First-principles data

With PBE0-D3(BJ)/SMD//B3LYP-D4, we obtain for the wet-etch step in which aqueous H3O⁺ breaks the Si-Br bond of SiH2(SiH3)-Br (a model cluster for silicon previously etched with a halogen) by acid hydrolysis (microsolvated by 3 extra waters, 1 mol/L etchant, associative route) (remark: this method missed its lab check; no saddle was found, so a constrained structure stands in for it; probably too high, as the hydronium must stay beside the bond) a Gibbs energy of the first transition state relative to the separated reactants (Si-O forms, 25 °C) of 54.8 kJ/mol.
With PBE0-D3(BJ)/SMD//B3LYP-D4, we obtain for Si–Si scission in Si(SiH3)F2-SiH3 (Si cluster model) by HO2⁻ in water without O–O scission (microsolvated by 3 extra waters, 1 mol/L etchant, associative route) (remark: this method missed its lab check; no saddle was found, so a constrained structure stands in for it) a Gibbs energy of the first transition state relative to the separated reactants (Si-O forms, 25 °C) of 24.8 kJ/mol.
Calculations on the reaction in water in which H2O2, acting with the H3O⁺ cation, oxidizes the In–P bond of In(OH)2(H2O)-PH2 (a molecular model of InP) (+3 explicit H2O, [preassociated etchant] = 1 M, stepwise oxidation) with ωB97M-V/C-PCM//B3LYP-D4 (remark: this method missed its lab check; probably too high, as this functional overestimates saddles with a long O-O bond; includes the metal's uptake of water; the metal may hold too few waters) yield a Gibbs energy of the first transition state relative to the separated reactants (P-O forms, O-O breaks and 2 H transfers, 25 °C) of 39.3 kJ/mol.
Calculations on water-induced Si–H bond rupture in Si(GeH3)2(SiH3)–H, a cluster model for SiGe, in aqueous solution (associative route in pure H₂O, 3 explicit waters in addition to the reactants) with ωB97M-V/C-PCM//B3LYP-D4 (remark: this method missed its lab check; in ωB97M-V/SMD it lies below a neighboring minimum, so is no barrier from that side) yield a Gibbs energy of the first transition state relative to the separated reactants (Si-O forms and 2 H transfers, 25 °C) of 121.2 kJ/mol.
With DLPNO-CCSD(T)/CBS//B3LYP-D4 plus ωB97M-V/SMD solvation, we obtain for Si–Br bond rupture by F⁻(aq) in the post-halogen-etch silicon model cluster SiH2(SiH3)–Br (microsolvated by 3 extra waters, 1 mol/L etchant, associative route) (remark: this method missed its lab check; no saddle was found, so a constrained structure stands in for it) a Gibbs energy of the first transition state relative to the separated reactants (Si-F forms, 25 °C) of 33.8 kJ/mol and a Gibbs energy of the second transition state relative to the separated reactants (Si-Br breaks, 25 °C) of -9.8 kJ/mol.
With LC-ωPBE-D3(BJ)/SMD//B3LYP-D4, we obtain for the cleavage of the Ge–Si bond by aqueous HF2⁻ in the GeH(GeH3)2-SiH3 cluster model of SiGe (with 3 extra water molecules treated explicitly, 1 mol L⁻¹ etchant, direct pathway involving no adduct) (remark: this method missed its lab check; no saddle was found, so a constrained structure stands in for it) a Gibbs energy of the first transition state relative to the separated reactants (Ge-F forms and Ge-Si breaks, 25 °C) of 194.8 kJ/mol.
Calculations on Si-O bond breaking by NH3(aq) in SiO2 modeled as a SiF3-OSiH3 cluster (microsolvated by 3 extra waters, 1 mol/L etchant, associative route) with r2SCAN-D4/SMD//B3LYP-D4 (remark: this method missed its lab check; no saddle was found, so a constrained structure stands in for it) yield a Gibbs energy of the first transition state relative to the separated reactants (Si-O forms, 25 °C) of 30.5 kJ/mol.
With LC-ωPBE-D3(BJ)/SMD//B3LYP-D4, we obtain for the aqueous cleavage of the Ge-Ge bond of GeF3-GeH3 (a cluster model of germanium) by HF2⁻ (3 further explicit waters, etchant at 1 mol/L, associative path) (remark: this method missed its lab check; no saddle was found, so a constrained structure stands in for it) a Gibbs energy of the first transition state relative to the separated reactants (Ge-F forms, 25 °C) of 36.4 kJ/mol.
With r2SCAN-D4/SMD//B3LYP-D4, we obtain for the aqueous-phase reaction of OH⁻ with Si(SiH3)2F-SiH3 (Si cluster model) that breaks the Si-Si bond (microsolvated by 3 extra waters, 1 mol/L etchant, associative route) (remark: this method missed its lab check; in ωB97M-V/SMD it lies below a neighboring minimum, so is no barrier from that side) a Gibbs energy of the first transition state relative to the separated reactants (Si-O forms and H transfer, 25 °C) of 17.8 kJ/mol.
With PBE0-D3(BJ)/SMD//B3LYP-D4, we obtain for Si–O scission by OH⁻(aq) at the Si(OH)2-O linkage of the ring cluster Si(OH)2O(SiH2O) representing strained SiO2 (microsolvated by 3 extra waters, 1 mol/L etchant, associative route) (remark: this method missed its lab check; in ωB97M-V/SMD it lies below a neighboring minimum, so is no barrier from that side) a Gibbs energy of the first transition state relative to the separated reactants (Si-O forms, 25 °C) of 10.3 kJ/mol and a Gibbs energy of the third transition state relative to the separated reactants (2 H transfers, 25 °C) of 3.0 kJ/mol.
Calculations on the aqueous cleavage of the Si-F bond of SiH3-F by acid hydrolysis with H3O⁺ (3 further explicit waters, etchant at 1 mol/L, associative path) with r2SCAN-D4/SMD//B3LYP-D4 (remark: this method missed its lab check; no saddle was found, so a constrained structure stands in for it; probably too high, as the hydronium must stay beside the bond) yield a Gibbs energy of the first transition state relative to the separated reactants (Si-O forms, 25 °C) of 50.7 kJ/mol.
Calculations on the aqueous cleavage of the Ge-O bond of Ge(OH)3-OGeH3 (a cluster model of GeO2) by H2O2 (keeping its O-O bond) (3 further explicit waters, etchant at 1 mol/L, associative path) with r2SCAN-D4/SMD//B3LYP-D4 (remark: this method missed its lab check; the vibrations don't confirm a saddle) yield a Gibbs energy of the first transition state relative to the separated reactants (Ge-O forms, 25 °C) of 40.1 kJ/mol.
Calculations on the aqueous oxidation of the Ga-P bond of Ga(OH)2(H2O)-PH2 (a cluster model of GaP) by H2O2 with H3O⁺ (3 further explicit waters, etchant at 1 mol/L, its parts already together, multistep oxidation) with ωB97M-V/SMD//B3LYP-D4 (remark: this method missed its lab check; probably too high, as this functional overestimates saddles with a long O-O bond; includes the metal's uptake of water; the metal may hold too few waters) yield a Gibbs energy of the first transition state relative to the separated reactants (P-O forms, O-O breaks and 2 H transfers, 25 °C) of 76.1 kJ/mol.
With ωB97M-V/C-PCM//B3LYP-D4, we obtain for the SiH2(OH)-Ge(GeH3)3 + H2O2 reaction in water (Si–Ge bond oxidation, cluster model of SiGe) (reactants plus 3 explicit H2O, etchant conc. 1 M, multistep oxidative route) (remark: this method missed its lab check; in ωB97M-V/SMD it lies below a neighboring minimum, so is no barrier from that side) a Gibbs energy of the first transition state relative to the separated reactants (Si-O forms and 2 H transfers, 25 °C) of 90.5 kJ/mol and a Gibbs energy of the second transition state relative to the separated reactants (2 H transfers, 25 °C) of 90.2 kJ/mol.
With LC-ωPBE-D3(BJ)/SMD//B3LYP-D4, we obtain for the aqueous cleavage of the Si-N bond of Si(CH3)(OH)2-NHSiH3 (a cluster model of SiCN) by water (3 further explicit waters, in pure water, associative path) (remark: this method missed its lab check; in ωB97M-V/SMD it lies below a neighboring minimum, so is no barrier from that side) a Gibbs energy of the first transition state relative to the separated reactants (Si-O forms and H transfer, 25 °C) of 96.8 kJ/mol and a Gibbs energy of the second transition state relative to the separated reactants (Si-N breaks and 2 H transfers, 25 °C) of 92.4 kJ/mol.
With ωB97M-V/C-PCM//B3LYP-D4, we obtain for the cleavage of the In–As bond by aqueous OH⁻ in the In(OH)2(H2O)-AsH2 cluster model of InAs (3 more waters included explicitly, 1 mol dm⁻³ etchant, proceeds by hydrolysis) (remark: this method missed its lab check; no saddle was found, so a constrained structure stands in for it; includes the metal's uptake of water; the metal may hold too few waters) a Gibbs energy of the first transition state relative to the separated reactants (In-As breaks, 25 °C) of 48.2 kJ/mol.